* TaIr5 [Cmmm], (010) surface, 17.4 Å film: DFT (r2SCAN) work function 4.97 eV
* TaW2MoP4(11-20) [P-6m2, hexagonal], film thickness 4.8 Å: optB88-vdW work function 4.81 eV
* Ca3PtGa3Sn2(10-10) [P-62m, hexagonal], film thickness 18.7 Å: r2SCAN+SOC work function 3.36 eV
* RhPd [P3m1], (11-20) surface, 9.5 Å film: hybrid DFT (HSE06) work function 4.78 eV
* Hf5Rh4Zn(101) [P4/mmm, tetragonal], film thickness 12.9 Å: HISS work function 4.09 eV
* BaPt4B4 [I4/m], (001) surface, 7.0 Å film: mBEEF (remark: doubtful: the cells may differ in a second way, such as a distortion that only some of them made, so their differences needn't come from the stated change) work function 3.92 eV
* Pu2Pt2In(100) [P4/mbm, tetragonal], film thickness 3.8 Å: optB86b-vdW (remark: not the ground state) work function 3.01 eV
* Mg4Zn3(0001) [P6_3/m, hexagonal], film thickness 6.9 Å: DFT-PBEsol work function 3.89 eV
* FePt4Zn [P4/mmm], (110) surface, 3.9 Å film: DFT-PBEsol work function 5.34 eV
* Hf3MnN(110) [Cmcm, orthorhombic], film thickness 12.4 Å: DFT (r2SCAN) (remark: doubtful) work function 3.33 eV
* CoCu3Sn6(001) [P2_1/c, monoclinic], film thickness 9.1 Å: DFT (r2SCAN) work function 4.23 eV
* ZrIn3, (100) thin film, thickness ≈ 11 Å, Pb substituted for the outermost In: vdW-DF3-opt1 work function 4.03 eV
* Au2GaSb(110) [I-42d, tetragonal], film thickness 8.0 Å: DFT (LDA) (remark: doubtful: the cells may differ in a second way, such as a distortion that only some of them made, so their differences needn't come from the stated change) work function 4.81 eV
* TiRhPtAu(100) [I-4m2, tetragonal], film thickness 7.9 Å: DFT-PBEsol work function 4.70 eV
* Au5Zn2(001) [C2/c, monoclinic], film thickness 3.7 Å: vdW-DF2 work function 4.32 eV
* SrAgIn(10-10) [P-62m, hexagonal], film thickness 20.2 Å: DFT (r2SCAN) work function 2.57 eV
* ZrPdAg(11-20) [P6_3/mmc, hexagonal], film thickness 9.4 Å: r2SCAN+SOC work function 4.05 eV
* Sc5Ag4Zn [P4/mmm], (101) surface, 6.6 Å film: DFT-PBEsol work function 3.43 eV
* Mg4Pt2InAl [P-6m2], (11-20) surface, 6.7 Å film: DFT-PBEsol work function 4.10 eV
* Au2Cu [P-62m], (10-10) surface, 19.5 Å film: r2SCAN+D3(BJ) work function 4.90 eV
* Y2GeAs, (010) thin film, around 11 Å in thickness, indices relative to the ordered structure's axes, outermost Y exchanged for Lu: DFT-PBEsol work function 4.19 eV
* SrYZn2Ga2(11-20) [P-3m1, trigonal], film thickness 4.4 Å: DFT-PBEsol work function 3.52 eV
* LaPtGa3(100) [I4mm, tetragonal], film thickness 6.5 Å: DFT (r2SCAN) work function 4.02 eV
* Ag3Al(11-20) [P-6m2, hexagonal], film thickness 7.2 Å: DFT (r2SCAN) work function 4.31 eV
* Ta2RuPt(001) [C2/m, monoclinic], film thickness 4.8 Å: AM05 work function 4.58 eV
* VS [Pnma], (110) surface, 8.3 Å film: DFT (LDA) work function 4.63 eV
* PdSe(11-20) [R3m, rhombohedral], film thickness 21.2 Å: rMS-RPBEl work function 4.93 eV
* Sc2ZrO(10-10) [P6_3/mmc, hexagonal], film thickness 5.4 Å: vdW-DF3-opt1 work function 3.35 eV
* TaNb5W2 [I4/mmm], (100) surface, 6.9 Å film: DFT (r2SCAN) work function 4.68 eV
* CaLaPd4Ga2, (11-20) thin film, thickness ≈ 9 Å, Ba substituted for the outermost Ca: vdW-DF-cx work function 2.70 eV
* WMn2Si(110) [Fm-3m, cubic], film thickness 6.1 Å: DFT (r2SCAN) (remark: doubtful) work function 4.62 eV
* Fe5Si(010) [Cmmm, orthorhombic], film thickness 17.7 Å: hybrid DFT (HSE06) (remark: doubtful) work function 5.02 eV